DFT results

Within DFT-r2SCAN, a Sc3Si5 contact to ZnS(001) is found to have an interface energy E_int of -0.810 J/m^2.
a Mo contact to AlAs(001) was studied in DFT-r2SCAN, where its interface energy E_int equals 1.65 J/m^2.
Within DFT-r2SCAN, a Ga contact to GaAs(001) is found to have an interface energy E_int of 0.786 J/m^2.
Sn on GaP(110) was studied in DFT-r2SCAN, where its interface energy E_int equals 0.598 J/m^2.
Within DFT-r2SCAN, LaSi on InGaP2(110) is found to have an interface energy E_int of -1.27 J/m^2.
Within DFT-r2SCAN, a NiSi2 contact to InP(110) is found to have an interface energy E_int of 0.930 J/m^2.
Within DFT-r2SCAN, a C49-TiSi2 contact to AlGaSb2(110) is found to have an interface energy E_int of 0.838 J/m^2.
Within DFT-r2SCAN, a ScAs contact to BP(001) is found to have an interface energy E_int of 0.787 J/m^2.
an Os contact to CdS(10-10) was studied in DFT-r2SCAN, where its interface energy E_int equals 1.95 J/m^2.
Within DFT-r2SCAN, a Zr5Ge3 contact to SiGe(001) is found to have an interface energy E_int of 0.747 J/m^2.
Within DFT-r2SCAN, a Cr contact to AlGaAs2(001) is found to have an interface energy E_int of 1.67 J/m^2.
Within DFT-r2SCAN, Mg on InAlAs2(001) is found to have an interface energy E_int of -0.203 J/m^2.
Within DFT-r2SCAN, Cr on AlGaSb2(110) is found to have an interface energy E_int of 1.68 J/m^2.
Within DFT-r2SCAN, a Rh contact to In2AsP(001) is found to have an interface energy E_int of -0.420 J/m^2.
Within DFT-r2SCAN, Ti2AlN on In2AsP(001) is found to have an interface energy E_int of -0.675 J/m^2.
Within DFT-r2SCAN, Ru on Si(111) is found to have an interface energy E_int of -0.343 J/m^2.
Within DFT-r2SCAN, a Sc contact to AlGaAs2(110) is found to have an interface energy E_int of -2.23 J/m^2.
a ZrGe contact to Ge(111) was studied in DFT-r2SCAN, where its interface energy E_int equals 0.596 J/m^2.
Within DFT-r2SCAN, Pb on InAlAs2(001) is found to have an interface energy E_int of 0.507 J/m^2.
Within DFT-r2SCAN, a HfGe2 contact to Ge(110) is found to have an interface energy E_int of 1.07 J/m^2.
Within DFT-r2SCAN, IrSi on InAs(001) is found to have an interface energy E_int of 1.01 J/m^2.
Within DFT-r2SCAN, HfSi2 on InAlAs2(001) is found to have an interface energy E_int of 0.103 J/m^2.
Within DFT-r2SCAN, Pb on ZnTe(001) is found to have an interface energy E_int of 0.320 J/m^2.
Within DFT-r2SCAN, a Ho contact to AlP(001) is found to have an interface energy E_int of -2.40 J/m^2.
Within DFT-r2SCAN, an AuGa2 contact to AlGaAs2(001) is found to have an interface energy E_int of 0.673 J/m^2.
Within DFT-r2SCAN, an α-FeSi2 contact to Ge(111) is found to have an interface energy E_int of 1.75 J/m^2.
Within DFT-r2SCAN, a ZrSi2 contact to Ga2AsP(001) is found to have an interface energy E_int of -0.298 J/m^2.
a Ni3Si contact to Ge(001) was studied in DFT-r2SCAN, where its interface energy E_int equals 1.03 J/m^2.
Within DFT-r2SCAN, a TiGe2 contact to SiGe(001) is found to have an interface energy E_int of 1.26 J/m^2.
a PtGe contact to AlP(110) was studied in DFT-r2SCAN, where its interface energy E_int equals 0.638 J/m^2.
a Pd contact to ZnSe(110) was studied in DFT-r2SCAN, where its interface energy E_int equals 0.504 J/m^2.
a Pd2Si contact to CdSe(000-1) was studied in DFT-r2SCAN, where its interface energy E_int equals 1.16 J/m^2.